{"compound": "intermetallic Mg3Sc4Hf(110) surface", "space_group": "P4/mmm, No. 123", "system": "6.8 Å film", "method": "PBEsol", "density of states within about 0.2 eV of the Fermi energy [states/eV per atom]": 1.537}
{"compound": "CeRuSn", "space_group": "C2/m", "system": "(010) surface, 4.8 Å film", "method": "HSE06", "work function Φ [eV]": 3.85}
{"compound": "Br1 H1 O1 Sr1(010) surface", "space_group": "C2/m, No. 12", "system": "8.5 Å film", "method": "HSE06", "slab thickness between the outermost nuclei [Å]": 7.316, "min. internuclear distance [Å]": 0.955}
{"compound": "Co2 La1 P1 Si1", "space_group": "I4mm, No. 107", "system": "B atom occupying a P lattice site (BP), 1 in 5", "method": "HSE06", "remark": "doubtful: it relaxed to a cell whose proportions differ from the given one's by over 8%", "substitution energy E_sub [eV]": 2.15}
{"compound": "At2 Pb1", "space_group": "R-3m, No. 166", "system": "nanosheet, 2 layers", "method": "r²SCAN+rVV10", "ionisation energy [eV]": 5.99}
{"compound": "intermetallic Pd4Ag", "space_group": "R-3m, No. 166", "system": "neutral Pd vacancy (VPd) (next to 3 Ag and 9 Pd), 35-atom cell, Pd-rich", "method": "MS0", "remark": "doubtful: it includes the strain energy of another functional's geometry", "energy of formation [eV]": 1.37}
{"compound": "titanium iridium nickel silicide Ti3Ir2NiSi3", "space_group": "P-62m, No. 189", "method": "LDA", "density of states within about 0.4 eV of the Fermi energy [states/eV per atom]": 0.670}
{"compound": "Au1 Sb1 Sn1 Te3(010) surface", "space_group": "P21/m, No. 11", "system": "8.6 Å film", "method": "PBEsol", "ionisation energy [eV]": 4.69}